PBEsol gives a Pt interstitial defect (Pt_{i}) in zinc-blende silicon carbide (ground-state configuration along the migration path) (remark: not checked against measurements) a relaxation volume (charge 0) of 20.8 Å³.